HgIn4P4S (space group R3m)
functional: GGA-PBEsol
wavenumber of the lowest-lying optical phonon at the Brillouin zone centre (negative if imaginary): 24.45 cm⁻¹

Zr₃Ni (space group Cmcm, orthorhombic)
functional: SevenNet-0 (machine-learned potential)
wavenumber of the lowest-lying optical phonon at the Brillouin zone centre (negative if imaginary): 60.53 cm⁻¹

La2PtCuGe4 (space group Amm2)
functional: GGA-PBEsol
wavenumber of the lowest-lying optical phonon at the Brillouin zone centre (negative if imaginary): 47.40 cm⁻¹

RhPdAs (space group P-62m, hexagonal)
functional: MACE-MPA-0 (machine-learned potential)
wavenumber of the lowest-lying optical phonon at the Brillouin zone centre (negative if imaginary): 55.10 cm⁻¹

Ta3W2Mo3 (space group Immm)
functional: GGA-PBEsol
wavenumber of the lowest-lying optical phonon at the Brillouin zone centre (negative if imaginary): 92.94 cm⁻¹

Au₄Ag₄Sn (space group I4/mmm, tetragonal)
functional: PET-OMat-S (machine-learned potential)
wavenumber of the lowest-lying optical phonon at the Brillouin zone centre (negative if imaginary): 42.93 cm⁻¹

Ta₂NbAsP₂ (space group Amm2, orthorhombic)
functional: PET-MAD-S 1.6 (machine-learned potential)
wavenumber of the lowest-lying optical phonon at the Brillouin zone centre (negative if imaginary): 134.9 cm⁻¹

Pt3GeBi5 (space group P31m)
functional: GGA-PBEsol
wavenumber of the lowest-lying optical phonon at the Brillouin zone centre (negative if imaginary): 49.11 cm⁻¹

AgCu₉ (space group C2/m, monoclinic)
functional: GGA-PBEsol
wavenumber of the lowest-lying optical phonon at the Brillouin zone centre (negative if imaginary): 81.70 cm⁻¹

BaNbRhO₆ (space group P312, trigonal)
functional: GGA-PBEsol
wavenumber of the lowest-lying optical phonon at the Brillouin zone centre (negative if imaginary): 61.29 cm⁻¹

PtNi₂Ag₃O₆ (space group C2/m, monoclinic)
functional: GGA-PBEsol
wavenumber of the lowest-lying optical phonon at the Brillouin zone centre (negative if imaginary): 84.51 cm⁻¹

SrSnS₂ (space group P2₁/m, monoclinic)
functional: GGA-PBEsol
wavenumber of the lowest-lying optical phonon at the Brillouin zone centre (negative if imaginary): 41.50 cm⁻¹

W₄Mn (space group I4/m, tetragonal)
functional: SevenNet-0 (machine-learned potential)
wavenumber of the lowest-lying optical phonon at the Brillouin zone centre (negative if imaginary): 105.0 cm⁻¹

VMn2As (space group Fm-3m)
functional: PET-OMat-S (machine-learned potential)
wavenumber of the lowest-lying optical phonon at the Brillouin zone centre (negative if imaginary): 167.4 cm⁻¹

Y₃Co₂Zn (space group P4/mmm, tetragonal)
functional: GGA-PBEsol
wavenumber of the lowest-lying optical phonon at the Brillouin zone centre (negative if imaginary): 64.04 cm⁻¹

BaCoRhGe₂ (space group I-4m2, tetragonal)
functional: GGA-PBEsol
wavenumber of the lowest-lying optical phonon at the Brillouin zone centre (negative if imaginary): 101.9 cm⁻¹